DFT results

* Ni(Me-amd)2 adsorbed on Ni/Si-terminated NiSi(010) (axes b < a < c), Me-amd: N,N'-dimethylacetamidinate: RPBE//rev-vdW-DF2 (remark: the same calculation in rev-vdW-DF2 missed its lab check on binding energies; the surface itself rearranges; some starts fell apart, so it may be short-lived; may include a sideways shift of the top layer, which this method favours) harmonic free energy of adsorption at 10 Pa (200 °C) -1.10 eV, harmonic free energy of adsorption at 10 Pa (300 °C) -0.74 eV, harmonic free energy of adsorption at 10 Pa (400 °C) -0.38 eV
* amorphous Ga-Zn-O with Ga:Zn = 1:5, Zn atom (bonded to 5 O; 3.90 Å from the defect) at an O vacancy (charge 0; the missing O was bonded to 2 Ga and 1 Zn; nearest metals Ga at 1.5 Å, Ga at 1.5 Å, Zn at 2.1 Å, Zn at 3.0 Å and Zn at 3.4 Å): r²SCAN (remark: not checked against measurements; a learned potential made the glass; with the core hole its sign may differ) initial-state Zn 1s binding-energy shift (relative to its element's mean in the defect-free film) -0.22 eV, initial-state Zn 1s binding-energy shift (relative to the same atom without the defect) -0.09 eV